compound	case	method	remark	highest occupied level of the slab relative to the vacuum level before reaction [eV]	lowest unoccupied level of the slab relative to the vacuum level before reaction [eV]
bare Ge(111), with adatoms and rest atoms (2×2)	etch step CH3Cl(g) → CH3 (on 1 Ge) + Cl (on 1 Ge) (CH3Cl breaking its C-Cl bond), 1.66 nm² cell	r²SCAN+rVV10	its k-points omit Γ, so the gap may be too wide	-4.79	-4.20
(110) surface of silicon with every outermost atom terminated by a single hydrogen atom	etch step (*Si)(*SiH)2SiI + HI(g) → (*SiH)2SiI2 + *SiH (HI breaking the Si-Si back bond), in-plane cell area of 1.25 nm²	r²SCAN+rVV10	its k-points omit Γ, so the gap may be too wide	-5.46	-3.39